Compound, Space group, System, Functional, Remark, Result
"BaTiO3 in the perovskite structure with 1 Sr and 1 Hf substituting for Ba and Ti, respectively, per 8 f.u.", -, "one special quasirandom structure, stress-free geometry, space group R3m, pseudocubic a ≤ b ≤ c, mechanically clamped single domain at 0 K", r2SCAN+rVV10 with PBEsol's Born charges and ε∞, "this method missed its lab check; the cell is polar, so this may be a frozen ferroelectric's response", "permittivity between fields of ±1 MV/cm (along c) 45.9; polarization induced by 1 MV/cm (along c, in the stiffer sense) 3.46 μC/cm²; energy density stored at 1 MV/cm (along c, in the stiffer sense) 1.68 J/cm³; polarization induced by 1 MV/cm (along c, in the softer sense) 4.49 μC/cm²; energy density stored at 1 MV/cm (along c, in the softer sense) 2.38 J/cm³"
reaction HI* → H* + I* on Ru(0001) precovered with 3.1 Me-amd per nm², -, "1.59 nm² cell, Me-amd: N,N'-dimethylacetamidinate", optB88-vdW//rev-vdW-DF2, the same calculation in rev-vdW-DF2 missed its lab check on clean surfaces' barriers; any barrier to entering the layer is left out; the saddle is mainly another motion than the bond's breaking, energy of the transition state relative to the gas-phase reactant 0.05 eV
4H-CSi, -, "Ti_Si–O_i, 4H polytype, 0 charge state, C site with 4 Si neighbors at 1.88–1.90 Å and Si site with 4 C neighbors at 1.88–1.89 Å", r2SCAN meta-GGA, such values missed their lab check, initial-state Si 2p binding-energy shift from the perfect crystal (mean over 2 atoms 2.9 Å from the defect's centre) 0.03 eV; initial-state C 1s binding-energy shift from the perfect crystal (one atom 3.3 Å from the defect's centre) 0.20 eV; initial-state C 1s binding-energy shift from the perfect crystal (mean over 2 atoms 3.6 Å from the defect's centre) 0.12 eV; initial-state Si 2p binding-energy shift from the perfect crystal (mean over 2 atoms 3.7 Å from the defect's centre) -0.04 eV
zinc blende GaP, #216, "Zn_Ga–Zn_Ga, charge -1, spin 1/2, about C2v symmetry, nucleus: Ga with 4 P at 2.34 to 2.37 Å, 4.5 Å from the atom with the most spin, mean of 4 alike", HSE06 hybrid DFT, probably depends on the cell's size, net spin on the atom (in its Voronoi cell) -0.001 electrons; net s spin on the atom (in its PAW sphere) -0.001 electrons; net p spin on the atom (in its PAW sphere) -0.002 electrons; net d spin on the atom (in its PAW sphere) 0.003 electrons
"indium gallium oxide (amorphous, 1 In per 2 Ga)", -, "O atom (bonded to 3 Ga at 1.88 to 1.95 Å), no defects, quench #3", r2SCAN with semicore states, such values missed their lab check; a learned potential made the glass, quadrupole coupling C_Q of ¹⁷O 6.26 MHz
"CF adsorbed at the hydroxylated (001) surface of anatase TiO2, with a terminal OH density of 4.7 nm⁻²", -, "non-dissociative adsorption, θ = 0.78 nm⁻²", HSE06-D3//r2SCAN+rVV10, "not checked against measurements; the program warned about an electronic state; a self-trapped state could be lower; the gap nearly closes, so it's sensitive to the cell and method; the real surface's reconstruction is left out; at best metastable, as a reacted form is lower in r2SCAN+rVV10; a bond of the surface opens", adsorption energy (negative if bound) -3.00 eV
amorphous indium gallium zinc oxide with an atomic ratio of In:Ga:Zn = 1:1:4, -, "O atom (bonded to 2 Ga and 2 Zn; 3.65 Å from the defect) at an O vacancy with one H 3.0 Å away (charge -1; as H on metal; the missing O was bonded to 1 In and 2 Zn; the metals nearest to the vacant site are In at 1.5 Å, Zn at 1.7 Å, Zn at 2.6 Å, Ga at 3.1 Å and Zn at 3.1 Å)", HSE06 on r2SCAN geometries, "such values missed their lab check; a learned potential made the glass; metals trap two of the electrons, and in HSE06 such forms are almost never as stable as charge +1", quadrupole coupling C_Q of ¹⁷O -3.68 MHz
amorphous Ga-Zn oxide (Ga:Zn = 2:1), -, "O atom (bonded to 2 Ga at 1.78 to 1.79 Å), defect-free, quenched sample 4", LAK on r2SCAN geometries, such values missed their lab check; a learned potential made the glass, quadrupole coupling C_Q of ¹⁷O 4.15 MHz
alpha-Al2O3, #167, "point defect Ag_Al, total spin moment of 1 μB in the -1 charge state and 0 μB in the -2 charge state", HSE06 hybrid DFT, -, transition level above valence band (-1/-2) 3.72 eV; transition level below conduction band (-1/-2) 4.40 eV
amorphous indium gallium zinc oxide with an atomic ratio of In:Ga:Zn = 1:1:2, -, "In atom (neighbours O at 2.09, 2.09, 2.28 and 2.34 Å; nearest metal Zn at 3.00 Å; 1.6 Å from the defect) with the most spin in its sphere at an O vacancy with one H 4.7 Å away (charge 0; as H on metal; the missing O was bonded to 1 In and 2 Zn; the metals nearest to the vacant site are In at 1.6 Å, Zn at 2.2 Å, Zn at 2.4 Å, Zn at 3.1 Å and Ga at 3.4 Å)", HSE06 on r2SCAN geometries, not checked against measurements; a learned potential made the glass; it may ionize in a larger cell; this method's Ga and In couplings were 30 to 70% too small in two measured radicals; the isotropic part lacks core polarization; this form is never the stable one in HSE06, isotropic ¹¹⁵In hyperfine coupling 3608 MHz; principal ¹¹⁵In hyperfine value (smallest in size) 3527 MHz; principal ¹¹⁵In hyperfine value (middle in size) 3533 MHz; principal ¹¹⁵In hyperfine value (largest in size) 3765 MHz
Mg-doped polar orthorhombic Hf0.5Zr0.5O2 (Pca2₁) with Mg on 3.12% of cation sites and charge-compensating vacancies on 1.56% of O sites, -, "coherent with the (001) plane of the polar phase at +1% biaxial strain, in its own most stable orientation, one SQS supercell (Zr16Hf15MgO63)", HSE06 on r2SCAN+rVV10 geometries, not checked against measurements, calculated band gap (counting any defect levels) 5.27 eV
"thermal ALD of CuAl on Al/Cu-terminated η2-CuAl(001) (axes b < c < a) from Cu(hfac)(vtms), then Al(CH3)3, then H2", -, "doses: 10 Pa for 2 s then 100 Pa for 10 s then 100 Pa for 10 s, with 5 s purges, hfac: hexafluoroacetylacetonate, vtms: vinyltrimethylsilane, SiC5H12", a mean-field microkinetic model on rev-vdW-DF2 (worse than guessing on published processes), "this model missed its lab check; the precursor already loosens a ligand as it lands; the model has no sink for the precursor's carbon, so any that stays limits growth; saturation is unsure, as dense layers rebuild the surface; no growth of CuAl, with solid Al2O3 favoured; that may be false, as this functional puts deposition too far uphill", net Al growth per cycle (100 °C) 0.00 atoms/nm²; net Cu growth per cycle (100 °C) 0.00 atoms/nm²; net Al growth per cycle (200 °C) 0.00 atoms/nm²; net Cu growth per cycle (200 °C) 0.00 atoms/nm²
cubic CNb, #225, "interstitial oxygen diffusion, stable configuration: substitutional O on the C sublattice plus the ejected C atom", r2SCAN+rVV10 + harmonic transition-state theory on rescaled r2SCAN geometries and vibrations, "not checked against measurements; most of the impurity would be trapped at vacancies, so a measured diffusivity would be lower; reaching this path from the most stable site may cost more", log10 of the diffusivity in m²/s (100 °C) -26.3; log10 of the diffusivity in m²/s (400 °C) -18.1; log10 of the diffusivity in m²/s (800 °C) -14.4; activation energy of diffusion (Arrhenius slope at 400 °C) 1.34 eV; log10 of the diffusion prefactor D0 in m²/s (400 °C) -8.1
baddeleyite-type HfO2, -, "Ta_Hf–H_i, global-minimum configuration found for each charge state", DD-r2SCAN, the supercell may bias an open shell's anisotropy; not checked against measurements, "lowest principal value of the elastic dipole (positive if it expands the crystal) (charge -1, Fermi level at the valence band top) -3.2 eV; middle principal value of the elastic dipole (positive if it expands the crystal) (charge -1, Fermi level at the valence band top) 2.3 eV; highest principal value of the elastic dipole (positive if it expands the crystal) (charge -1, Fermi level at the valence band top) 6.6 eV"
InN (P63mc) with Te on 2.78% of the N sites (8.9×10²⁰ cm⁻³), -, "periodic array of neutral dopants, at the undoped r2SCAN lattice, no spin-orbit coupling", HSE06 on r2SCAN geometries, this method missed its lab check, rise of the absorption edge (undoped host with as many electrons in rigid bands) 1.732 eV; optical effective mass (undoped host with as many electrons in rigid bands) 0.383 m_e; unscreened plasma energy (undoped host with as many electrons in rigid bands) 1.79 eV
reaction PH* → H* + P* on Al/Cu-terminated θ-CuAl2(101), -, -, harmonic transition-state theory on rev-vdW-DF2, this method missed its lab check on barriers, "log10 of the forward rate constant in s⁻¹ (200 °C) 8.0; log10 of the forward rate constant in s⁻¹ (300 °C) 8.9; log10 of the forward rate constant in s⁻¹ (400 °C) 9.5; log10 of the backward rate constant in s⁻¹ (300 °C, per site at unit coverages) 6.2"